First-principles data

Formula  Method  Remark  Segregation energy from its most stable site in bulk Ru (negative if bound) [eV]
grain-boundary diffusion of Mo along the (112̄2)[11̄00] symmetric tilt boundary of hcp Ru  PBEsol  the same calculation in r2SCAN missed its lab check  -0.17